Calculations on the (11-20) SrMgAuAg surface (R3m, No. 160) (d_slab = 9.4 Å) with PBEsol yield a surface energy σ of 0.8 J/m^2. Calculations on the (110) surface of Hf2CN (P4/nmm) (9.1 Å film) with r2SCAN yield a surface energy σ of 1.7 J/m^2.